Simulation summary

* polar orthorhombic (Pca21) HfO2, (101) layer strained biaxially by -1%, no domain walls, long axis as 1 and polarization direction as 3, fluorite taken as the nonpolar reference: DFT-PBEsol (remark: not checked against measurements) piezoelectric constant e33 -1.44 C/m², piezoelectric constant e31 -1.43 C/m², piezoelectric constant e32 -1.52 C/m², piezoelectric constant e15 -0.21 C/m², piezoelectric constant e24 0.67 C/m²
* wurtzite GaN with Y on 4.17% of the cation sites, stress-free, one quasi-random Ga46Y2N48 cell, single domain: DFT-PBEsol (remark: not checked against measurements) piezoelectric constant e33 0.88 C/m², piezoelectric constant e31 -0.46 C/m², piezoelectric constant e15 -0.31 C/m², piezoelectric constant e31,f of a clamped film -0.71 C/m²